First-principles data

Within r2SCAN, Y3IrAu2Zn3 in P-62m is found to have a computed band gap including spin-orbit coupling of 0.00 eV.

FrPdTe in C2/m was studied in HSE06, where its computed band gap including spin-orbit coupling equals 0.00 eV.